Relaxed structures from a DFT study of an O vacancy holding one H in amorphous In-Y oxide (In:Y = 5:1)

They can include metastable forms and reference structures, such as a clean host or a free molecule. Learned potentials proposed many of the starting structures, and made any amorphous part.

A periodic cell (HIn50O89Y10, charge -1), relaxed in HSE06:
150
Lattice="12.6738 0 0 0 12.6738 0 0 0 12.6738" pbc="T T T"
In 11.097 11.744 0.135
O 5.144 1.238 0.235
In 11.042 8.508 0.4
O 8.339 2.239 0.598
In 10.371 5.451 0.735
O 0.496 11.171 0.794
O 3.981 6.828 0.902
O 1.025 2.549 1.121
O 5.8 4.156 1.168
Y 7.854 9.806 1.215
In 10.272 2.095 1.303
O 7.115 7.356 1.26
In 1.937 7.5 1.313
O 5.547 9.521 1.322
In 1.166 0.449 1.395
O 10.145 10.292 1.506
O 7.594 11.976 1.573
O 11.453 0.503 1.7
O 2.585 9.488 1.659
In 3.913 4.795 1.899
O 10.227 7.24 1.909
O 0.001 8.271 1.873
O 3.171 12.543 1.983
O 8.911 4.874 2.139
In 7.345 3.407 2.235
O 1.792 5.664 2.315
In 5.313 7.663 2.447
In 4.323 1.447 2.526
Y 4.281 10.736 2.584
In 0.941 3.73 2.839
In 8.365 6.945 2.891
Y 0.807 10.114 2.889
O 6.278 1.772 2.962
O 3.17 3.125 2.98
O 10.135 2.398 3.315
O 11.8 4.947 3.374
O 8.126 9.351 3.424
In 7.446 0.165 3.465
O 4.312 6.067 3.507
O 0.68 12.393 3.452
Y 11.721 7.279 3.707
In 9.826 10.483 3.78
In 11.561 0.892 3.902
H 2.648 10.746 4.022
O 5.896 11.54 3.998
O 9.436 12.504 4.035
In 9.754 4.301 4.051
O 6.681 7.159 4.083
O 1.629 8.322 4.223
O 4.739 9.082 4.18
O 11.623 9.585 4.219
O 7.691 3.903 4.266
O 0.194 2.5 4.384
In 2.363 6.384 4.35
O 9.682 6.575 4.468
O 3.781 0.853 4.729
O 1.705 4.562 4.95
In 6.749 9.398 5.067
In 2.055 12.284 5.202
Y 2.987 2.889 5.5
O 4.904 3.859 5.536
In 12.332 4.38 5.518
Y 5.496 5.97 5.527
O 7.284 0.969 5.63
In 3.091 9.13 5.608
O 12.417 6.514 5.686
O 11.494 12.635 5.807
In 6.786 3.057 5.929
In 5.239 12.381 5.864
O 3.561 6.994 5.971
O 9.269 10.655 5.982
In 12.458 10.653 5.994
O 10.151 4.441 6.17
In 9.13 0.049 6.309
In 8.867 6.362 6.348
O 3.415 11.068 6.48
O 7.689 8.195 6.584
O 1.815 1.101 6.72
O 7.242 5.216 6.695
O 6.259 10.735 6.665
O 12.306 3.227 7.252
In 12.444 1.092 7.368
O 11.702 9.365 7.41
O 10.188 1.39 7.591
In 12.152 7.311 7.551
In 9.247 9.325 7.568
O 5.007 0.689 7.74
O 2.419 8.786 7.697
O 2.773 3.522 7.753
O 10.008 7.202 7.853
O 6.524 3.121 8.017
In 10.258 3.452 8.12
Y 3.058 6.732 8.124
O 5.285 6.498 8.166
O 0.987 6.027 8.355
In 3.218 1.612 8.465
O 8.041 12.648 8.472
In 2.996 10.544 8.604
In 0.95 3.965 8.725
In 6.395 11.216 8.686
In 6.8 5.031 8.85
O 12.062 12.217 8.838
In 6.253 8.095 9.03
In 6.569 1.418 9.05
O 7.664 9.599 9.137
O 10.013 10.569 9.156
O 8.803 4.43 9.271
O 0.677 1.938 9.402
O 4.876 9.824 9.369
O 2.826 12.464 9.434
In 10.03 0.142 9.498
In 11.99 9.91 9.521
O 11.465 4.628 9.555
O 11.932 7.766 9.64
O 7.787 6.833 9.753
Y 10.018 6.312 10.009
O 10.073 2.182 10.13
O 2.839 6.419 10.238
O 1.233 10.491 10.21
In 0.849 0 10.339
O 5.902 12.511 10.363
O 3.859 2.251 10.512
Y 0.655 6.451 10.739
O 7.056 2.257 10.936
In 8.906 10.116 10.86
In 11.91 2.758 10.957
O 0.926 4.12 10.991
O 5.946 5.005 10.955
In 8.761 3.377 11.25
O 5.618 7.796 11.196
In 4.016 0.227 11.343
O 9.309 12.182 11.477
O 11.955 0.653 11.585
In 4.263 6.139 11.591
O 11.251 9.995 11.582
In 5.264 9.721 11.788
In 5.385 3.174 11.946
O 8.889 5.359 11.891
In 7.403 6.821 11.9
O 7.105 10.621 11.921
O 2.042 0.716 12.034
In 2.197 2.825 11.963
O 11.436 6.603 12.042
O 3.66 10.911 11.96
O 1.453 8.022 12.058
O 8.927 8.441 12.095
Y 7.263 0.279 12.343
In 1.787 10.055 12.259
O 3.542 4.261 12.53
O 10.842 3.532 12.63

A periodic cell (In50O90Y10), relaxed in r2SCAN:
150
Lattice="12.6738 0 0 0 12.6738 0 0 0 12.6738" pbc="T T T"
In 11.106 11.765 0.106
O 5.13 1.308 0.302
In 10.995 8.474 0.286
O 8.37 2.184 0.642
In 10.333 5.445 0.616
O 3.945 6.863 0.888
O 0.496 11.259 0.857
O 0.892 2.711 0.985
O 5.855 4.255 1.16
O 7.085 7.388 1.194
Y 7.784 9.77 1.224
In 10.309 2.157 1.346
In 1.883 7.443 1.301
In 1.071 0.614 1.386
O 5.465 9.598 1.418
O 10.102 10.235 1.36
O 2.505 9.446 1.637
O 7.687 11.973 1.621
O 11.45 0.517 1.664
O 10.164 7.181 1.825
O 12.575 8.162 1.77
In 3.935 4.838 1.897
O 9.003 4.728 2.091
O 3.003 12.611 2.08
In 7.34 3.354 2.206
O 1.72 5.605 2.319
In 5.258 7.708 2.42
In 4.304 1.461 2.477
Y 4.007 10.74 2.699
In 8.323 6.792 2.797
In 1.002 3.562 2.884
Y 0.625 9.954 2.86
O 6.261 1.752 2.95
O 3.206 3.171 2.952
O 10.273 2.31 3.415
O 8.098 9.487 3.432
In 7.385 0.131 3.501
O 4.274 6.122 3.499
In 9.908 10.488 3.493
O 0.81 1.425 3.601
O 11.857 4.662 3.581
Y 11.704 7.13 3.623
O 11.842 11.367 3.693
In 11.477 0.697 3.924
O 6.684 7.212 3.975
O 5.794 11.513 4.025
In 9.76 4.205 4.102
O 1.492 8.187 4.111
O 7.718 3.858 4.227
O 2.178 10.819 4.192
In 2.276 6.283 4.328
O 4.633 9.058 4.279
O 9.312 12.446 4.278
O 9.649 6.404 4.381
O 11.245 9.063 4.419
O 3.856 0.999 4.745
O 1.566 4.351 4.908
In 6.643 9.53 4.965
In 1.99 12.646 5.156
O 4.95 4.069 5.518
Y 5.487 6.192 5.536
Y 3.14 3.003 5.574
In 2.894 9.198 5.581
O 7.092 1.072 5.652
In 12.276 4.577 5.714
O 12.467 6.601 5.678
In 11.727 10.605 5.845
O 12.524 12.565 5.818
In 6.774 3.181 5.94
O 3.413 6.894 5.929
In 5.169 12.431 5.902
O 10.13 4.473 6.248
In 8.873 6.446 6.287
O 9.682 10.774 6.302
O 7.542 8.246 6.471
In 8.721 12.659 6.455
O 6.645 11.014 6.625
O 3.382 11.192 6.556
O 7.261 5.271 6.654
O 1.989 1.319 6.806
O 12.332 3.176 7.207
O 10.272 1.236 7.395
O 12.487 9.572 7.416
In 12.573 1.081 7.515
In 12.229 7.512 7.492
In 8.942 9.354 7.619
O 10.023 7.427 7.716
O 2.566 8.746 7.667
O 2.849 3.72 7.828
O 5.052 0.61 7.876
O 6.351 3.199 8.028
In 10.235 3.353 8.091
Y 3.045 6.608 8.059
O 5.283 6.571 8.088
O 0.911 6.061 8.293
O 8.016 0.077 8.548
In 3.267 1.71 8.531
In 2.918 10.575 8.604
In 0.939 4.01 8.716
In 6.242 11.364 8.716
In 6.787 5.111 8.807
O 12.076 12.216 8.943
In 6.542 1.536 9.136
In 6.107 8.181 9.075
O 10.006 10.49 9.123
O 8.774 4.423 9.212
O 7.52 9.715 9.169
O 0.733 1.958 9.404
O 4.808 9.929 9.4
In 10.036 0.097 9.451
O 11.438 4.604 9.492
In 12.036 9.975 9.501
O 2.838 12.535 9.485
O 7.763 6.925 9.645
O 11.883 7.824 9.58
Y 10.007 6.358 9.911
O 10.102 2.156 9.998
O 2.815 6.406 10.193
O 1.297 10.511 10.24
In 0.9 0.015 10.425
O 3.921 2.327 10.528
O 5.923 12.592 10.469
Y 0.641 6.508 10.677
In 11.929 2.771 10.929
O 0.912 4.185 10.944
O 5.954 5.108 10.945
In 8.87 10.137 10.851
O 7.083 2.317 11.002
In 8.822 3.387 11.192
O 5.564 7.871 11.196
In 4.021 0.282 11.392
O 9.316 12.191 11.445
O 11.987 0.714 11.617
In 4.22 6.199 11.578
O 11.327 10.031 11.555
O 8.863 5.389 11.794
In 7.356 6.822 11.825
In 2.199 2.923 11.943
O 11.405 6.588 11.926
In 5.204 9.78 11.877
In 5.411 3.256 11.969
O 1.446 8.029 12.031
O 8.937 8.403 11.991
O 7.083 10.632 11.963
O 2.066 0.819 12.08
O 3.631 11.001 12.085
In 1.76 10.075 12.309
Y 7.291 0.297 12.402
O 10.747 3.511 12.52
O 3.565 4.322 12.528

A periodic cell (HIn50O89Y10, charge +1), relaxed in r2SCAN:
150
Lattice="12.6738 0 0 0 12.6738 0 0 0 12.6738" pbc="T T T"
In 11.096 11.701 0.075
In 10.904 8.425 0.153
O 5.215 1.287 0.347
In 10.295 5.415 0.553
O 3.893 6.722 0.849
O 0.532 11.297 0.824
O 8.594 1.914 0.982
O 7.142 7.391 1.049
O 9.925 10.164 1.127
In 10.684 1.959 1.23
O 0.544 2.551 1.242
O 5.921 4.183 1.227
In 1.769 7.354 1.361
O 5.419 9.523 1.427
Y 7.661 9.686 1.36
In 1.274 0.507 1.493
O 12.474 8.379 1.541
O 2.538 9.393 1.609
O 10.139 7.175 1.741
In 3.943 4.701 1.901
O 7.826 11.91 1.855
O 11.068 0.006 2.038
O 3.191 12.493 2.012
O 9.024 4.751 2.127
O 1.783 5.334 2.106
In 7.492 3.261 2.205
In 5.252 7.567 2.231
In 4.349 1.417 2.471
In 8.323 6.738 2.715
Y 0.718 9.993 2.744
Y 4.061 10.633 2.799
O 3.116 3.038 2.954
In 0.697 3.68 2.995
O 6.221 1.84 3.063
In 9.757 10.978 3.077
O 11.141 2.651 3.232
O 4.281 6.071 3.458
O 1.23 7.759 3.483
O 8.231 9.575 3.509
In 7.366 0.254 3.623
O 0.885 0.904 3.582
Y 11.602 7.4 3.582
O 11.925 5.141 3.708
O 6.655 7.226 3.789
O 11.449 9.91 3.968
In 11.492 0.779 4.061
In 9.971 4.302 4.087
O 2.23 10.747 4.139
O 5.827 11.5 4.062
In 2.315 6.206 4.218
O 8.143 3.354 4.258
O 9.453 0.004 4.367
O 9.585 6.529 4.357
O 4.649 9.011 4.475
O 3.835 0.916 4.814
O 1.502 4.353 4.927
In 6.692 9.575 4.959
In 1.986 12.498 5.215
Y 3.153 2.957 5.485
O 4.955 4.1 5.511
Y 5.522 6.342 5.481
O 7.028 1.015 5.669
H 1.19 8.874 5.668
O 12.357 12.442 5.731
O 12.068 7.125 5.771
In 2.949 9.161 5.776
In 6.818 3.192 5.865
O 3.33 6.862 5.902
In 12.364 5.055 5.99
In 11.496 10.536 5.961
In 5.158 12.382 5.958
O 10.237 4.643 6.246
In 8.958 6.51 6.316
O 9.485 10.737 6.298
O 7.357 8.194 6.441
O 7.3 5.279 6.465
In 8.645 12.672 6.548
O 6.641 10.999 6.697
O 3.301 11.094 6.701
O 1.888 1.22 6.808
O 12.329 3.153 7.102
O 10.256 1.222 7.353
In 0.38 7.905 7.437
In 12.501 1.032 7.507
O 12.594 9.954 7.531
O 0.919 5.804 7.697
In 8.719 9.366 7.659
O 2.859 3.647 7.813
O 9.811 7.58 7.847
O 5.015 0.538 7.915
O 6.561 3.145 7.989
In 10.301 3.386 7.989
Y 3.146 6.075 7.958
O 5.282 6.515 7.967
O 2.45 8.483 7.988
In 3.22 1.615 8.525
O 7.926 0.149 8.594
In 6.844 5.102 8.646
In 0.9 3.933 8.697
In 2.784 10.479 8.751
In 6.185 11.396 8.77
In 5.967 8.155 9.036
O 8.882 4.53 9.093
O 9.905 10.553 9.097
O 12.002 12.333 9.127
In 6.349 1.589 9.295
O 7.391 9.7 9.261
In 9.911 0.113 9.447
O 0.711 1.951 9.44
O 11.553 4.609 9.435
O 12.12 7.838 9.406
O 4.736 9.926 9.416
In 11.944 10.024 9.516
O 7.612 6.873 9.552
O 2.771 12.531 9.588
Y 9.986 6.532 9.824
O 10.13 2.175 9.91
O 2.728 6.064 10.058
O 4.405 2.178 10.285
O 1.214 10.552 10.346
In 0.867 0.081 10.57
O 5.985 12.484 10.605
Y 0.622 6.494 10.68
In 11.885 2.825 10.869
O 5.896 5.085 10.94
In 8.841 10.123 10.87
In 8.861 3.463 11
O 7.226 2.27 11.146
O 0.851 4.177 11.067
O 5.445 7.851 11.167
In 4.061 0.317 11.432
In 4.107 6.146 11.522
O 9.104 8.162 11.522
O 11.297 10.031 11.503
O 9.325 12.198 11.469
O 8.836 5.379 11.737
In 7.282 6.76 11.692
In 5.224 9.825 11.78
O 11.436 6.537 11.874
O 11.972 0.859 11.961
In 5.47 3.231 11.988
O 1.622 7.89 12.007
O 3.62 11.004 12.038
O 7.144 10.558 12.093
O 2.128 1.004 12.156
In 1.814 9.967 12.314
In 1.912 3.072 12.386
Y 7.403 0.283 12.537
O 10.678 3.481 12.474
O 3.595 4.158 12.512

A periodic cell (HIn50O89Y10, charge +1), relaxed in HSE06:
150
Lattice="12.6738 0 0 0 12.6738 0 0 0 12.6738" pbc="T T T"
In 11.088 11.731 0.031
In 10.921 8.446 0.176
O 5.208 1.297 0.327
In 10.314 5.402 0.539
O 0.508 11.309 0.732
O 3.887 6.741 0.847
O 8.465 1.943 1.024
O 7.197 7.403 1.025
O 9.869 10.159 1.104
In 10.498 2 1.329
O 0.708 2.497 1.345
O 5.874 4.188 1.262
In 1.351 0.448 1.405
In 1.758 7.449 1.404
O 5.394 9.471 1.448
Y 7.615 9.714 1.359
O 12.458 8.517 1.603
O 2.499 9.48 1.623
O 10.192 7.146 1.732
O 7.737 11.913 1.829
O 10.889 0.036 1.929
In 3.895 4.711 1.909
O 1.773 5.384 2.044
O 3.257 12.464 2.023
O 9.051 4.721 2.125
In 5.31 7.49 2.19
In 7.43 3.309 2.259
In 4.361 1.424 2.442
In 8.377 6.733 2.69
Y 0.721 10.188 2.774
Y 4.082 10.593 2.844
In 0.665 3.831 2.924
O 3.149 3.032 2.994
In 9.728 10.941 3.048
O 6.203 1.84 3.099
O 11.208 2.595 3.277
O 0.73 0.038 3.391
O 4.234 6.085 3.453
O 1.224 7.75 3.483
O 8.183 9.58 3.502
In 7.355 0.249 3.607
Y 11.631 7.455 3.582
O 11.889 5.164 3.664
O 6.668 7.047 3.72
In 11.494 0.657 3.974
O 11.433 9.966 3.994
In 9.981 4.309 4.096
O 5.822 11.514 4.09
O 2.333 10.619 4.227
O 8.156 3.371 4.269
In 2.313 6.248 4.26
O 9.614 6.551 4.344
O 9.441 12.639 4.326
O 4.737 8.956 4.578
O 3.777 0.894 4.836
O 1.487 4.366 4.878
In 6.711 9.638 5.017
In 2.002 12.388 5.272
Y 5.518 6.343 5.447
Y 3.161 2.97 5.461
O 4.972 4.086 5.513
O 7.047 1.03 5.661
H 1.275 8.737 5.707
O 12.094 7.106 5.763
In 3.01 9.146 5.83
O 12.309 12.501 5.764
In 6.83 3.211 5.869
O 3.358 6.815 5.935
In 12.377 5.06 5.99
In 11.444 10.608 5.981
In 5.164 12.431 5.965
O 10.252 4.657 6.232
In 8.973 6.541 6.287
O 9.445 10.79 6.348
O 7.312 5.314 6.446
O 7.448 8.229 6.4
In 8.656 0.059 6.559
O 6.567 11.019 6.721
O 1.863 1.216 6.766
O 3.267 11.091 6.752
O 12.332 3.188 7.105
O 10.234 1.281 7.368
In 0.404 7.901 7.43
In 12.488 1.075 7.497
O 12.525 9.914 7.501
O 0.947 5.803 7.694
In 8.753 9.36 7.686
O 2.846 3.642 7.814
O 5.01 0.588 7.904
O 9.812 7.564 7.855
O 6.616 3.169 7.989
In 10.318 3.416 7.99
Y 3.158 6.096 7.997
O 5.296 6.542 7.989
O 2.473 8.478 8.025
In 3.206 1.626 8.504
O 7.928 0.163 8.594
In 6.881 5.139 8.591
In 0.892 3.947 8.706
In 2.805 10.473 8.782
In 6.206 11.403 8.782
O 8.902 4.558 9.073
In 5.969 8.163 9.08
O 9.909 10.55 9.121
O 11.985 12.344 9.075
In 6.337 1.614 9.284
O 7.401 9.699 9.252
O 0.708 1.966 9.414
O 12.154 7.83 9.409
O 4.756 9.937 9.427
In 9.913 0.124 9.45
O 11.562 4.601 9.452
In 11.943 10.013 9.508
O 7.611 6.871 9.562
O 2.771 12.547 9.569
Y 10.005 6.548 9.828
O 10.124 2.189 9.926
O 2.732 6.075 10.1
O 4.413 2.187 10.27
O 1.208 10.558 10.312
In 0.864 0.082 10.513
O 5.988 12.508 10.588
Y 0.632 6.504 10.719
In 11.881 2.8 10.89
In 8.845 3.483 10.949
In 8.845 10.117 10.884
O 5.91 5.099 11.006
O 7.221 2.294 11.133
O 0.831 4.16 11.101
O 5.454 7.852 11.185
In 4.067 0.323 11.395
In 4.125 6.134 11.545
O 9.134 8.153 11.492
O 11.281 10.036 11.497
O 9.306 12.206 11.458
O 8.866 5.366 11.727
In 7.31 6.757 11.685
In 5.203 9.81 11.801
O 12.031 0.831 11.863
O 11.452 6.552 11.896
In 5.47 3.236 12.002
O 1.577 7.923 12.049
O 3.608 10.998 11.983
O 2.158 1.012 12.121
O 7.12 10.547 12.076
In 1.791 9.989 12.302
In 1.92 3.061 12.387
Y 7.375 0.291 12.52
O 10.705 3.442 12.539
O 3.594 4.147 12.525

A periodic cell (HIn50O89Y10, charge +1), relaxed in r2SCAN:
150
Lattice="12.6738 0 0 0 12.6738 0 0 0 12.6738" pbc="T T T"
In 11.056 11.66 0.012
In 11.025 8.389 0.234
O 5.181 1.232 0.347
In 10.302 5.37 0.608
O 0.475 11.12 0.701
O 3.917 6.761 0.827
O 8.26 1.934 1.047
In 1.103 0.441 1.124
O 7.147 7.341 1.101
O 10.008 10.085 1.139
O 5.869 4.247 1.194
Y 7.768 9.603 1.245
In 10.282 1.922 1.35
O 0.688 2.561 1.266
In 1.871 7.428 1.31
O 5.5 9.506 1.292
O 2.545 9.435 1.686
O 10.201 7.157 1.797
O 12.627 8.3 1.795
O 7.831 11.849 1.778
O 10.837 0.01 1.877
In 3.93 4.763 1.914
O 3.014 12.484 2.019
O 8.976 4.777 2.156
In 7.331 3.366 2.304
O 1.756 5.574 2.295
In 5.266 7.621 2.286
Y 4.235 10.697 2.538
In 4.201 1.388 2.566
In 8.35 6.795 2.774
Y 0.748 10.144 2.826
O 3.098 3.124 2.939
In 9.753 11.016 3.037
O 6.094 1.862 3.111
In 0.778 3.71 3.072
O 0.511 12.531 3.119
O 10.786 2.616 3.223
O 8.25 9.524 3.433
In 7.368 0.302 3.496
O 4.312 6.11 3.47
H 1.037 0.576 3.57
Y 11.591 7.42 3.676
O 11.909 5.083 3.754
O 6.669 7.258 3.869
O 11.437 9.883 3.938
O 5.854 11.537 3.947
In 11.547 0.95 4.13
In 9.898 4.319 4.129
O 1.561 8.358 4.175
O 4.627 9.122 4.19
O 9.41 0.03 4.322
O 7.943 3.585 4.311
In 2.358 6.396 4.264
O 0.782 2.075 4.386
O 9.601 6.575 4.428
O 3.745 0.821 4.798
In 6.705 9.517 4.883
O 1.624 4.663 5.108
Y 2.798 2.805 5.472
Y 5.554 6.206 5.504
In 2.091 12.105 5.471
O 7.026 1.032 5.612
O 4.759 4.058 5.622
In 3.023 9.051 5.689
O 12.197 7.077 5.762
O 12.224 12.502 5.757
In 6.638 3.148 5.896
In 11.458 10.588 5.909
In 5.237 12.402 5.854
In 12.386 4.992 5.997
O 3.492 6.953 5.957
O 9.447 10.714 6.243
O 10.235 4.63 6.278
In 8.911 6.445 6.38
O 7.293 8.163 6.485
In 8.638 12.665 6.475
O 7.272 5.217 6.554
O 6.671 10.974 6.587
O 3.547 10.902 6.694
O 1.917 1.006 6.923
O 12.318 3.151 7.164
O 10.209 1.228 7.382
O 12.52 9.851 7.437
In 12.489 1.028 7.485
In 0.275 7.812 7.52
In 8.729 9.34 7.614
O 2.298 8.55 7.733
O 2.754 3.531 7.85
O 0.896 5.78 7.849
O 9.832 7.547 7.846
O 5.049 0.468 7.865
Y 3.154 5.813 7.865
O 6.482 3.094 8.017
In 10.293 3.361 8.033
O 5.252 6.399 8.043
O 7.908 0.086 8.54
In 3.281 1.549 8.514
In 6.813 5.022 8.727
In 2.809 10.395 8.696
In 6.165 11.329 8.665
In 0.833 3.882 8.791
In 6.023 8.071 8.973
O 9.9 10.516 9.05
O 8.853 4.461 9.118
O 11.989 12.255 9.074
O 7.39 9.661 9.218
In 6.37 1.511 9.283
In 9.892 0.085 9.387
O 4.737 9.833 9.396
O 0.622 1.897 9.461
O 11.498 4.613 9.526
O 12.077 7.81 9.474
In 11.938 10.005 9.469
O 7.657 6.819 9.57
O 2.833 12.437 9.556
Y 9.987 6.483 9.856
O 10.155 2.121 9.97
O 2.762 6.074 9.996
O 4.429 2.132 10.276
O 1.24 10.471 10.265
In 0.904 0.009 10.445
O 5.971 12.385 10.557
Y 0.634 6.434 10.661
In 8.884 10.054 10.826
O 5.933 5.023 10.945
In 11.888 2.706 10.997
In 8.857 3.424 11.014
O 7.224 2.212 11.127
O 0.836 4.125 11.085
O 5.496 7.801 11.136
In 4.086 0.267 11.405
O 9.332 12.187 11.424
In 4.147 6.129 11.475
O 11.248 9.947 11.46
O 9.086 8.134 11.631
In 5.285 9.81 11.643
In 7.309 6.726 11.726
O 8.879 5.347 11.752
O 12.175 0.72 11.97
O 2.18 0.996 12.017
In 5.474 3.18 12.012
O 11.506 6.503 11.981
O 1.593 7.906 11.984
O 7.194 10.524 12.025
O 3.683 10.963 12.122
In 1.848 9.963 12.259
In 1.98 3.045 12.369
Y 7.352 0.22 12.487
O 3.599 4.206 12.505
O 10.605 3.365 12.553

A periodic cell (HIn50O89Y10, charge +1), relaxed in HSE06:
150
Lattice="12.6738 0 0 0 12.6738 0 0 0 12.6738" pbc="T T T"
O 5.234 1.206 0.244
In 10.992 8.367 0.229
In 10.321 5.332 0.586
O 0.488 11.111 0.687
O 3.918 6.745 0.802
O 8.225 1.946 1.024
In 1.101 0.44 1.082
O 7.176 7.37 1.064
O 9.973 10.059 1.149
O 5.874 4.26 1.191
O 0.768 2.561 1.282
In 1.871 7.425 1.277
O 5.464 9.504 1.337
Y 7.721 9.679 1.313
In 10.218 1.898 1.382
O 2.525 9.421 1.677
O 7.771 11.879 1.728
O 10.189 7.114 1.775
O 12.614 8.255 1.826
O 10.803 12.664 1.815
In 3.947 4.764 1.912
O 8.993 4.732 2.132
O 2.979 12.514 2.114
In 5.298 7.592 2.229
In 7.309 3.354 2.297
O 1.772 5.621 2.314
Y 4.194 10.674 2.598
In 8.339 6.715 2.719
In 4.143 1.379 2.783
Y 0.716 10.08 2.811
O 3.113 3.176 2.985
In 9.783 11.05 3.034
O 0.422 12.463 3.037
O 6.078 1.85 3.073
In 0.854 3.767 3.052
O 10.716 2.549 3.259
O 4.31 6.147 3.444
H 1.261 0.015 3.466
In 7.339 0.285 3.468
O 8.204 9.653 3.47
O 11.9 5.052 3.735
Y 11.543 7.37 3.667
O 6.682 7.232 3.809
O 5.735 11.66 3.912
O 11.419 9.878 3.952
In 11.752 1.059 4.149
In 9.888 4.289 4.126
O 1.64 8.438 4.233
O 9.318 0.008 4.293
O 7.901 3.645 4.293
In 2.385 6.467 4.269
O 4.662 9.168 4.269
O 0.79 2.237 4.448
O 9.577 6.548 4.394
O 3.757 0.932 4.92
In 6.707 9.523 4.915
O 1.649 4.761 5.132
Y 2.769 2.893 5.544
Y 5.56 6.2 5.471
O 7.037 1.069 5.619
O 4.772 4.084 5.615
In 2.133 12.136 5.558
O 12.214 7.061 5.734
In 3.068 9.057 5.753
O 12.158 12.555 5.779
In 6.636 3.172 5.897
In 11.455 10.624 5.899
In 5.275 12.466 5.861
In 12.391 4.982 5.972
O 3.541 6.973 5.967
O 10.241 4.625 6.256
O 9.463 10.764 6.31
In 8.685 0.052 6.436
In 8.909 6.449 6.351
O 7.376 8.173 6.437
O 7.268 5.241 6.554
O 6.589 10.96 6.56
O 3.49 10.894 6.758
O 1.887 1.038 6.973
O 12.321 3.173 7.174
O 10.205 1.272 7.404
O 12.462 9.827 7.428
In 12.464 1.049 7.517
In 0.246 7.805 7.509
In 8.769 9.329 7.618
O 9.832 7.519 7.832
O 2.276 8.523 7.758
O 5.045 0.47 7.864
O 2.751 3.563 7.868
O 0.889 5.792 7.88
Y 3.136 5.882 7.888
O 6.496 3.1 8.009
In 10.304 3.385 8.037
O 5.251 6.413 8.071
O 7.918 0.078 8.495
In 3.289 1.555 8.516
In 6.174 11.315 8.643
In 6.815 5.024 8.711
In 2.81 10.369 8.736
In 0.827 3.891 8.799
In 6.022 8.062 9.017
O 8.854 4.46 9.105
O 9.902 10.49 9.085
O 11.972 12.257 9.074
O 7.392 9.646 9.18
In 6.38 1.504 9.256
In 9.875 0.075 9.386
O 4.744 9.821 9.405
O 0.597 1.908 9.471
O 11.492 4.601 9.539
O 12.075 7.805 9.469
In 11.93 9.993 9.476
O 7.65 6.803 9.572
O 2.825 12.441 9.553
Y 9.983 6.484 9.843
O 10.16 2.109 9.984
O 2.765 6.092 10.025
O 4.436 2.125 10.242
O 1.233 10.474 10.249
In 0.905 0.013 10.424
O 5.986 12.371 10.508
Y 0.628 6.438 10.66
In 8.863 10.033 10.831
In 11.884 2.694 11.008
In 8.864 3.419 10.988
O 5.944 5.009 10.957
O 7.236 2.22 11.083
O 0.837 4.114 11.088
O 5.508 7.79 11.156
In 4.104 0.257 11.367
O 9.328 12.153 11.406
In 4.173 6.092 11.47
O 9.138 8.093 11.539
O 11.277 9.926 11.484
O 8.893 5.324 11.746
In 7.339 6.72 11.713
In 5.273 9.79 11.66
O 12.206 0.698 11.96
O 2.202 0.987 12.005
In 5.488 3.157 12.01
O 11.529 6.488 12.001
O 1.562 7.922 11.981
O 7.178 10.481 12.022
O 3.672 10.947 12.082
In 1.835 9.967 12.245
In 1.999 3.027 12.338
Y 7.325 0.231 12.458
O 3.613 4.179 12.513
O 10.617 3.324 12.58
In 11.051 11.642 12.665
